First-principles data

AlRu3Sc2 in Cmmm, (1 0 0) face, t_film = 4.3 Å by r²SCAN -> calculated band gap 0.00 eV
TiSn2S4Te2 in C2/m by HSE06+D3(BJ) -> calculated band gap 0.00 eV